Simulation summary

## Pb₃SSe₂ [Immm]
GGA-PBEsol results
formation enthalpy: -0.53 eV atom⁻¹

## Na₃GdCl₆ [R3̄]
PBE+U results
net magnetization: 0.70 μ_B/atom

## Mg₂CdZnO₄ [P4/mmm]
LDA results
Hill-averaged shear modulus GH: 92.10 GPa
Young's modulus (Voigt–Reuss–Hill average): 235.7 GPa
elastic stiffness coefficient c11: 301.9 GPa
elastic stiffness coefficient c12: 121.4 GPa
elastic stiffness coefficient c13: 114.8 GPa

## La₂TiRuO₆ [P4/mmm], P = 8 GPa
r²SCAN results
atomic volume: 11.9 A^3/atom

## Nb₂TiVO₈ [C2/m]
WC results
remark: doubtful: it includes the strain energy of another functional's geometry
formation enthalpy: -2.72 eV atom⁻¹

## TlAlSb₂ [P4̄m2]
PET-OMAD-S (machine-learned potential) results
Hill-averaged shear modulus GH: 19.38 GPa
Young's modulus (Voigt–Reuss–Hill average): 50.71 GPa
elastic stiffness coefficient c11: 76.84 GPa
elastic stiffness coefficient c12: 21.63 GPa
elastic stiffness coefficient c13: 35.28 GPa
elastic stiffness coefficient c33: 58.48 GPa

## CoSe (cobalt(II) selenide) [P6₃/mmc], uniaxially strained by +1% along [0001]
GGA-PBEsol results
mean transverse normal strain: -0.314 %

## EuOs2B2 [Fddd]
PBE+U results
formation enthalpy: -0.21 eV atom⁻¹